Calculations on the band of the antisymmetric N-H stretch of weakly hydrogen-bonded NH2 bonded to Si (3 modes per cell) at the reacting site before the step N-H* + Hf(NEtMe)4 → N-Hf(NEtMe)3* + HNEtMe on NH₂-functionalized (101) face of α-cristobalite SiO₂ (4.9 groups/nm²) (A_cell = 1.6 nm²) with rev-vdW-DF2 (remark: one of several forms of this termination) yield a d_avg of the bonds involved in the stretching mode of 1.020 Å.
Calculations on the band of the Si-O stretch of OH bonded to Si (one mode per cell) at the reacting site before the step O-H* + MoO2Cl2 → O-MoO2Cl* + HCl on OH/H-terminated Si(100)-(2×1) (one of each per dimer, all OH on the same side of the dimer row) (A_cell = 1.2 nm²) with DFT-PBEsol yield a d_avg of the bonds involved in the stretching mode of 1.677 Å.
With rev-vdW-DF2, we obtain for the band of the C-H stretch of CH3 bonded to N (the higher in wavenumber of 2 such; 2 modes per cell) at the reacting site after the step N-H* + SiMe2(NMe2)2 → N-SiMe2(NMe2)* + HNMe2 on β-Si₃N₄(0001) covered with NH₂ (6.0 nm⁻²) and NH (6.0 nm⁻²) (A_cell = 1.5 nm²) (remark: the product may have lower forms) a d_avg of the bonds involved in the stretching mode of 1.108 Å.